First-principles data

* GeSiO4 in Cmmm, (010) surface, 12.3 Å film: PET-MAD-S 1.6+D3(BJ) (machine-learned potential) surface energy 1.5 J/m²
* ordered AlP0.75As0.25 in Amm2, no. 38, neutral P monovacancy (VP) (site 1 of 2), supercell of 32 atoms: DFT-PBEsol (remark: doubtful) net spin moment of the cell 0.333 μB, largest spin moment on one atom 0.029 μB
* Ca2Mn2O8Ti in C2/m, no. 12: PET-OMat-S+D3(BJ) (machine-learned potential) bulk modulus 131 GPa
* GeNbSi3W(010) in Amm2, no. 38, film thickness 9.2 Å: optB88-vdW theoretical band gap 0.0 eV
* IrCoNiAl3 in P4mm, Ge substituting for Al (next to 6 Al, 4 Ir and 4 Ni), 8.33% Ge: DFT-PBEsol density of states within about 0.4 eV of the Fermi level 0.407 states/eV per atom, spin polarisation near the Fermi level 5.65 %, net spin moment of the cell 2.225 μB, largest spin moment on one atom 0.491 μB
* Hf2Zr2S5Se3, sheet: DFT-PBE electron affinity 5.2 eV
* Na2OSe in P4/mmm, no. 123, neutral O monovacancy (VO), 32-atom cell, μi = μi(pure element): SevenNet-l3i5 (machine-learned potential) defect formation energy -0.2 eV
* Al5Ga3Se4Te4, neutral Se monovacancy (VSe) (site 2 of 3) in a sheet, 32-atom cell, μi = μi(pure element): DFT-PBEsol defect formation energy 3.3 eV
* AsIPdPt in R3m, no. 160, two-dimensional (2D) nanosheet, 3 monolayers: optB88-vdW (remark: doubtful) work function 5.0 eV
* ilmenite O3SnZn: DFT-PBE lattice constant a 5.379 Å, lattice constant c 14.29 Å [measured: a = 5.284, c = 14.091 Å (ilmenite, powder X-ray diffraction)]
* SnSi5Ge6 in Pmm2, neutral Si interstitial, 24-atom cell: DFT-PBEsol theoretical gap between filled and empty levels 0.000 eV
* Al4AsGaSb4 in P1, no. 1: PET-OMat-S+D3(BJ) (machine-learned potential) (remark: without LO-TO splitting) top optical phonon 345 cm⁻¹